When the (001) surface plane of La2Cu7Ga3 in P2/m is calculated with r2SCAN, the surface energy σ is 1.14 J/m2.
We ran r2SCAN on the (2-1-16) surface plane of CrTi3Te6 in R-3 and found that its surface energy σ is 0.35 J/m2.
We ran r2SCAN+rVV10 on the (011) surface plane of BaSn2S3 in P21/m and found that its surface energy σ is 0.44 J/m2.
We ran r2SCAN on the (0001) surface of Hf9Mo4Co in P63/mmc (no spin) and found that its surface energy σ is 2.35 J/m2.
When the (013) surface plane of BiCuTe2 in Pnma is calculated with r2SCAN, the surface energy σ is 0.26 J/m2.
When the (100) surface plane of LiLa4CuO8 in Cmmm is calculated with r2SCAN, the surface energy σ is 1.13 J/m2.
We ran r2SCAN+rVV10 on the (131) surface of YCoGa2 in Cmmm and found that its surface energy σ is 1.55 J/m2.
We ran r2SCAN+rVV10 on the (110) surface plane of dizirconium silicide in I4/mcm and found that its surface energy σ is 2.54 J/m2.
We ran r2SCAN on the (211) surface plane of ScIn in P4/mmm and found that its surface energy σ is 1.19 J/m2.
When the (001) surface plane of CaLuMn4Si4 in P4/mmm is calculated with r2SCAN, the surface energy σ is 1.40 J/m2.
When the (100) surface plane of RuBe4 in Cmcm is calculated with PBEsol, the surface energy σ is 2.59 J/m2.
We ran r2SCAN on the (10-12) surface plane of GdHfB4 in P6/mmm and found that its surface energy σ is 2.37 J/m2.